Simulation summary

When the gas-phase silylation SiH3N(CH3)2 + SiH2Cl2 → CH3N(CH3)SiH2SiHCl2 + H2 is calculated with ωB97M-V//ωB97X-D3(BJ), the Eckart tunneling factor at the highest transition state (100 °C) is 2.6, the Eckart tunneling factor at the highest transition state (200 °C) is 1.7, the Eckart tunneling factor at the highest transition state (300 °C) is 1.4 and the Eckart tunneling factor at the highest transition state (400 °C) is 1.3.

When Si on Hf's site next to a vacancy of Hf in monoclinic HfO2 (space group P21/c) (charge -3, spin 1/2, about C1 symmetry, nucleus: Hf with 7 O at 2.04 to 2.27 Å, 4.28 Å from the atom with the most spin) is calculated with PBEsol on HSE06 geometries, the net spin on the atom (in its Voronoi cell) is 0.001 electrons.

We ran HSE06 on r2SCAN geometries on an In atom (bonded to 5 O at 2.11 to 2.26 Å) in non-crystalline InGaZnO4 (quenched sample no. 7, free of defects) (remark: such values missed their lab check, which had only other elements; a learned potential made the glass) and found that its quadrupole coupling C_Q of ¹¹⁵In is -99 MHz.

We ran LAK + Landauer transport on the Σ13 (31-40)[0001] symmetric tilt grain boundary in hcp Os (remark: the same calculation in r2SCAN missed its lab check) and found that its specific resistance is 1.19 fΩ m², its mean electron reflection probability is 56.7 % and its Landauer conductance per area is 0.4788 ×10¹⁵ S/m².

When a single vacancy on the (10-12) face of hexagonal close-packed ruthenium (unreconstructed surface, lowest-energy termination) is calculated with RPBE (remark: not checked against measurements), the formation energy (against the bulk) is 0.77 eV.

When CaCu4In (space group F-43m) (DFT-r2SCAN optimised crystal structure) is calculated with PBEsol + Boltzmann transport with a constant mean free path (remark: the same calculation in r2SCAN missed its lab check; the mean Hall coefficient's sign depends on the scattering that is assumed), the ordinary weak-field Hall coefficient at 295 K (negative if electron-like) is -0.015 ×10⁻¹⁰ m³/C.

We ran scalar-relativistic LDA on the Ga–Lu pair (neutral atoms, isolated) (lowest potential curve found, separated-atom asymptote set to zero) (remark: not checked against measurements) and found that its interaction energy (0.8 Å apart) is 434.7 eV, its interaction energy (0.9 Å apart) is 261.7 eV, its interaction energy (1 Å apart) is 162.4 eV, its interaction energy (1.1 Å apart) is 102.5 eV, its interaction energy (1.2 Å apart) is 65.31 eV and its interaction energy (1.3 Å apart) is 41.99 eV.

When a single water molecule incorporated molecularly or as two hydroxyl groups in amorphous indium gallium zinc oxide (In:Ga:Zn = 4:2:3) (at a site beside a void where it rests at charge 0 as two hydroxyls, with O bonded to In at 2.21 Å, In at 2.24 Å, Zn at 2.44 Å, and O bonded to In at 2.17 Å, In at 2.21 Å, Fermi level at the conduction band minimum, against water vapour) is calculated with HSE06 (relaxed in HSE06) (remark: a learned potential made the glass; not checked against measurements, and a related check on crystals missed; without dispersion; one site in one model), the formation energy (charge 0) is -0.99 eV.

When the gas-phase dissociation GaMe2I⁺ → GaMeI + CH3⁺ is calculated with ωB97M-V//ωB97X-D3(BJ) (remark: not checked against measurements), the dissociation energy at 0 K is 4.19 eV.

When the etch step (*Si)(*SiH)2SiF + HF(g) → (*Si)(*SiH)SiF2 + *SiH2 (HF breaking the Si-Si chain bond) on H-Si(110) surface with each top Si atom singly terminated (simulation cell of 1.25 nm²) is calculated with transition-state theory on r2SCAN+rVV10 (remark: this method missed its lab check on barriers), the log10 of the rate of crossing the barrier in s⁻¹ (from the gas at 1 Torr, per free site, 25 °C) is -21.1, the log10 of the rate of crossing the barrier in s⁻¹ (from the gas at 1 Torr, per free site, 250 °C) is -10.8, the log10 of the rate of crossing the barrier in s⁻¹ (from the gas at 1 Torr, per free site, 600 °C) is -5.1, the log10 of the rate constant of crossing the barrier in s⁻¹ (from the adsorbed state, 25 °C) is -16.4, the log10 of the rate constant of crossing the barrier in s⁻¹ (from the adsorbed state, 250 °C) is -4.2 and the log10 of the rate constant of crossing the barrier in s⁻¹ (from the adsorbed state, 600 °C) is 2.2.

We ran GGA-PBEsol on Zn on Ti's site in rock-salt TiN (space group Fm-3m) (remark: not checked against measurements) and found that its isotropic principal value of the elastic dipole (positive if it expands the crystal) is 1.8 eV.

When the reaction SiH2I2* → SiHI2* + H* on Si-terminated IrSi(011) (axes b < a < c) is calculated with harmonic transition-state theory on r2SCAN+rVV10//rev-vdW-DF2 (remark: the same calculation in rev-vdW-DF2 missed its lab check on barriers; it probably has a faster way to split), the log10 of the forward rate constant in s⁻¹ (200 °C) is 12.3, the log10 of the forward rate constant in s⁻¹ (300 °C) is 12.3, the log10 of the forward rate constant in s⁻¹ (400 °C) is 12.3, the log10 of the backward rate constant in s⁻¹ (300 °C, per site at unit coverages) is -5.3 and the log10 of the reaction probability per collision from the gas (300 °C) is 0.0.

We ran GGA-PBEsol on beta-ZrNiH (space group Cmcm) (r²SCAN meta-GGA geometry, axes labelled b, c, a from longest to shortest) and found that its mean Fermi velocity is 4.34 ×10⁵ m/s.

We ran ωB97M-V//r2SCAN+rVV10 on trimethylamine adsorbed on methylated amorphous SiO2 (a model of SiOCH), with 2.8 Si-CH3 and 1.4 OH per nm² (1.45 nm² cell) (remark: not checked against measurements; one patch of a glass that a learned potential made; the slab may have a lower form) and found that its molecular adsorption energy (negative if bound) is -0.76 eV.

We ran RPBE at r2SCAN's lattice on the Ti–C complex (TiSi–CSi) in beta-Si3N4 (space group P6_3/m) (charge -2, C1 symmetry, local vibrational mode: the 2nd highest of 2 found about its light atoms, in a phonon gap) (remark: its lab check passed, but had no case like this; the ground state's spin is unsure; the defect has a further local mode, which wasn't calculated; further local modes may be missing; may lie within the host's longitudinal optical band) and found that its harmonic wavenumber is 764 cm-1.

We ran PBEsol ΔSCF on r2SCAN+rVV10 geometries on an N atom (in N2; bonded to N, and to Mo of the surface) of reacted N2O (split into N2 (on Mo) and O (on Mo)) on half-monolayer (2×1) phase of O in triply coordinated sites on Mo(110) (surface concentration Γ = 0.89 nm⁻²) (remark: not checked against measurements; other products may be lower) and found that its core-level N 1s binding-energy shift (relative to N bonded to N in gaseous N2O, after adding the adsorbate-free surface's work function) is -3.08 eV.

We ran r2SCAN-D4//ωB97X-D3(BJ) on gaseous RhOCl (name: chlorooxorhodium) (remark: not checked against measurements) and found that its vertical ionization energy is 9.81 eV, its vertical electron affinity is 2.38 eV, its adiabatic electron affinity is 2.78 eV and its anion vertical detachment energy is 3.07 eV.

When the fragmentation CH2NH(a) → CH2(a) + NH(a) on (210)-oriented TiSi with silicon termination (axis convention b < c < a) is calculated with rev-vdW-DF2, the C-N distance in the transition state (breaking bond) is 2.14 Å, the magnitude of the transition state's imaginary frequency (rigid slab) is 350 cm-1, the net Bader charge on the adsorbate in the transition state is -1.41 e and the zero-point correction to the forward barrier is -0.11 eV.

We ran r2SCAN+rVV10 on a surface Ir atom (bonded to H and 9 Ir, and to Si of the adsorbate; 1.1 Å below the adsorbate-free surface's top heavy atom; one of 4 alike) beside reacted Si2H6 (split into HOSi (with O from the slab, on Ir), 4 × H (on Ir) and SiH (on Ir and O)) on O-covered Ir(111) (0.25 ML, fcc sites, 2×2) (surface concentration Γ = 0.98 nm⁻²) (remark: other products may be lower) and found that its bond length Ir-H is 1.59 Å, its shortest bond length Ir-Ir is 2.70 Å, its longest bond length Ir-Ir is 2.84 Å and its bond length Ir-Si (to the adsorbate) is 2.36 Å.

We ran optB88-vdW//rev-vdW-DF2 on the reaction Si2H6* → 2 SiH3* on Mo/Si-terminated tetragonal MoSi2(110) (remark: not checked against measurements; an adsorbate has partly split) and found that its reaction energy (each species adsorbed separately) is -0.08 eV.

We ran optB88-vdW//rev-vdW-DF2 on CH2CHCH(ads) on Si-terminated TiSi2(111), C54 phase (remark: the same calculation in rev-vdW-DF2 missed its lab check) and found that its formation energy (against CH4(g) and H2(g)) is 2.74 eV.

We ran CCSD(T)//ωB97X-D3(BJ) on the dissociative attachment process e + TeF5 → F + TeF4⁻ in the gas phase (remark: not checked against measurements) and found that its thermochemical threshold energy at 0 K is -0.13 eV.

We ran optB88-vdW//rev-vdW-DF2 on cyclo[C(O)CH2CHCHCHCHCHCH]* + O* → cyclo[C(O)CHCHCHCHCHCHCH]* + OH* on Cu(111) (remark: the same calculation in rev-vdW-DF2 missed its lab check) and found that its activation barrier from the separately adsorbed reactants is 0.71 eV.

When the reaction Ga(CH3)3(g) → Ga(CH3)2* + CH3* (dissociative adsorption; Ga(CH3)2 goes to the P atom and CH3 to the Ga atom) at the two atoms of one dimer (bare Ga and bare P) on clean GaP(001) with the (2×4) mixed-dimer reconstruction (A = 2.36 nm² per surface cell) is calculated with r2SCAN+rVV10 (remark: not checked against measurements), the adsorption energy before reaction (negative if bound) is -0.86 eV and the reaction energy (from the separated reactants to the product) is -1.40 eV.